Calculated properties

Si2N2O (Cmc21), Bi on Si's site, charge 0, spin 1/2, about C1 symmetry, nucleus: Si with 1 O at 1.63 Å and 3 N at 1.68 to 1.72 Å, 4.67 Å from the atom with the most spin by PBEsol on HSE06 geometries (remark: the isotropic part lacks core polarization) => ²⁹Si isotropic hf coupling (Axx + Ayy + Azz)/3 6.74 MHz, ²⁹Si anisotropic hyperfine parameter b (with A∥ = a + 2b) -0.65 MHz
amorphous In-Zn oxide (In:Zn = 1:2), O atom (bonded to 4 Zn; 3.68 Å from the defect) at interstitial H (charge -1; as a hydroxyl; nearest metals Zn at 2.2 Å, Zn at 2.4 Å, Zn at 2.5 Å, Zn at 2.5 Å and Zn at 2.6 Å) by HSE06 on r2SCAN geometries (remark: such values missed their lab check; a learned potential made the glass; it may ionize in a larger cell; metals trap two of the electrons, and in HSE06 such forms are almost never as stable as charge +1; includes a lasting rearrangement of the glass) => ¹⁷O quadrupolar coupling constant C_Q -3.70 MHz
Mo (Im-3m), randomly placed Br atoms on Mo sites, 6.0 per 100 lattice sites, atoms at rest, averaged over directions by r2SCAN + Kubo-Greenwood on PBEsol geometries => residual resistivity ρ0 51.9 μΩ·cm, ρ_res/c (c = defect concentration) 8.7 μΩ cm per % of sites
H interstitial near the o-Hf0.5Zr0.5O2(100)/a-Al2O3 interface, 0.1 Å into the amorphous Al2O3 from interface 1, bonded to 1 O at charge +1, bonded to 2 Al at charge -1, Fermi level at the VBM of orthorhombic Hf0.5Zr0.5O2, against H2 molecules by HISS (remark: one site in one model; its depth differs with its charge; not checked against measurements) => E_f (q = -1) 5.71 eV